intermetallic TiWMn (space group I4mm) | HSE06 | theoretical band-gap energy: 0.00 eV